compound, symmetry, system, functional, remark, result
HfSnSe3Te, P3m1, -, LDA, -, atomic volume 25 A^3/atom
NaZn4As3, R-3m, -, HSE, doubtful, theoretical electronic band gap 0.7 eV
ordered AgInZrTe1.5Se1.5, Pm, -, r²SCAN, -, harmonic mean of the directional hole effective masses 0.518 m0; Γ-point frequency of the computational cell's topmost phonon branch 218.4 cm^-1; formation energy referenced to the P21/m phases of AgInZrTe3 and AgInZrSe3 31.15 meV atom⁻¹
RaMg2SeS2, Immm, -, PET-MAD-S 1.6 (machine-learned potential), -, atomic volume 25 A^3/atom
In2GaAl3P6, P3m1, -, r²SCAN, -, electron effective mass m* 0.19 m0
La2HfZrO7, Cm, at 5 GPa, GGA-PBEsol, -, static εr 28
CaAg2SeTe, P3m1, -, r²SCAN, -, theoretical electronic band gap 0.8 eV
Co4PtNi, P6/mmm, -, PET-OMat-S (machine-learned potential), -, atomic volume 12 A^3/atom
CaAg2Ge2, I4/mmm, -1% uniaxial strain along [110], HSE, -, theoretical electronic band gap 0.0 eV
CoPt2Si6, P-3m1, -, r²SCAN, -, ρ_calc 7.746 g/cm^3; mean distance to the closest neighbouring atom 2.360 angstrom; unit-cell edge length a 3.923 angstrom; lattice constant c 9.934 angstrom; mean distance d_avg of the 8 nearest atoms from the Pt site 2.479 angstrom
Co2RhNi3Mg6, Immm, +2% biaxial strain in the (001) plane, r2SCAN+SOC, -, DOS near EF (about ±0.4 eV) 0.671 states/eV per atom; E_strain 7.084 meV atom⁻¹; mean in-plane stress σ∥ (positive = tensile) 3.981 GPa
ordered In0.25Ga0.75As0.75Sb0.25, Pm, -, PET-OMat-S (machine-learned potential), -, bulk modulus B 51 GPa
Li2ZrI6, R-3, -, PET-OMAD-S+D3(BJ) (machine-learned potential), -, heat of formation -1.4 eV/atom
Bi3AsS6, R3m, -, rVV10, -, atomic volume 25 A^3/atom
ScInS3, P21/m, +1.5% uniaxial strain along [010], HSE06+D3, -, atomic volume 25 A^3/atom
zinc-blende beryllium sulphide, -, -1.5% biaxial strain in the (111) plane, optPBE-vdW, -, E_strain 4.889 meV atom⁻¹; mean in-plane stress σ∥ (positive = tensile) -3.587 GPa
Ni3AgN, Pm-3m, -1.5% biaxial strain in the (001) plane, r²SCAN, -, magnetization M 0.2 μ_B/atom
ordered Ba0.5Ca0.5Se3, Amm2, -, r²SCAN, -, ρ_calc 4.304 g/cm^3; mean distance to the closest neighbouring atom 2.562 angstrom; unit-cell edge length a 5.744 angstrom; lattice parameter b 8.245 angstrom; lattice constant c 10.61 angstrom; mean interatomic distance between barium and its 10 nearest neighbouring atoms 3.352 angstrom
copper aluminum telluride, I-42d, -0.8% biaxial strain in the (001) plane, GGA-PBEsol, -, E_strain 0.773 meV atom⁻¹; mean in-plane stress σ∥ (positive = tensile) -0.582 GPa
ordered In0.25Al0.75P0.5As0.5, R3m, +1% biaxial strain in the (0001) plane, PBEsol+D3(BJ), -, E_strain 2.228 meV atom⁻¹; mean in-plane stress σ∥ (positive = tensile) 1.607 GPa
Zr4InC2Se, P-6m2, -, GGA-PBEsol, -, bulk resistivity at room temperature 18 μΩ·cm
L21 FeCo2Ga, -, -0.75% uniaxial strain along [111], GGA-PBEsol, without LO-TO splitting, ω_max(Γ) 274 cm^-1
AgInSnSe4, I-4, -, LDA, -, atomic volume 26 A^3/atom
AgSbSn, I4mm, -, LDA, doubtful, mean Fermi velocity ⟨vF⟩ 8.817 10⁵ m/s